First-principles data

HSEsol run on Na2AgAuO2 (Fmmm) finished: formation energy per atom = -0.81 eV/atom
r2SCAN+rVV10 run on Ga2Ge2AsTe (R-3m) finished: formation energy per atom = -0.27 eV/atom
r2SCAN run on ScNi3 (Cmcm) finished: formation energy per atom = -0.38 eV/atom
r2SCAN run on Y4AuS2 (Cmcm), neutral S vacancy, S-rich finished: defect formation energy = 4.91 eV